Calculated properties

With PBEsol, we obtain for a palladium substitutional in C (Fd-3m, no. 227) (charge -1, 3 unpaired electrons) (remark: its small supercell probably lowers the symmetry; from a small supercell, whose images affect the defect strongly) a d_Pd–C (4 nearest C) of 1.86 Å and a Pd–C stretching force constant for the 4 nearest C neighbors of 25.4 eV/Å².